DFT results

r2SCAN meta-GGA gives Rh3SnB (space group Pm-3m) a net magnetic moment of 0.00 μB/atom.